DFT results

trigonal Zr4Mo2CN (P-3m1) by PET-MAD-S 1.6 (machine-learned potential) => lowest optical phonon at the zone centre (negative if imaginary) -59.45 cm⁻¹
rhombohedral Li3Zr2Ir3B (R3m), under uniaxial strain of -2.25% in the [0001] direction, other dimensions fixed by revPBE => density of states within about 0.2 eV of the Fermi level 0.565 states/eV per atom
monoclinic PdAuAg6In4 (Cm) by PBEsol => calculated band gap 0.00 eV
orthorhombic Ta3Ge4Si2 (C222), -1% uniaxial deformation along [001] by PET-MAD-S 1.6 (machine-learned potential) => volume 15.3 Å³/atom
tetragonal RbCs4F3Br2 (P4/mmm) by HSE06@PBE => calculated band gap 5.17 eV
CO2 (P3221), at 2.5 GPa by PBEsol (remark: doubtful) => hole mass (harmonic mean over directions) 1.711 m_e
geikielite (MgTiO3) (R-3), -1% uniaxial deformation along [11-20] by PBEsol => lattice constant a 5.053 Å, lattice constant c 13.88 Å, density 3.928 g/cm³, mean distance to the nearest neighbour 1.896 Å, shortest distance from Mg to its first shell of neighbours 2.036 Å, longest distance from Mg to its first shell of neighbours 2.160 Å [experimental value: unstrained MgTiO3 (R-3): density 3.85 g/cm³; unstrained MgTiO3 (ilmenite, R-3): a = 5.055, c = 13.899 Å]
trigonal NbMoAl10 (P312) by PBE (remark: doubtful) => density of states within about 0.4 eV of the Fermi level 0.325 states/eV per atom